With r2SCAN, we obtain for TiGeO4 (space group Pmma) (2 + 2 superlattice) a volume of 11.0 Å^3/atom.
With PBEsol, we obtain for V₄CrFe (space group P4/mmm) (ε_biax = +1% in the (001) plane) a volume of 12.2 Å^3/atom.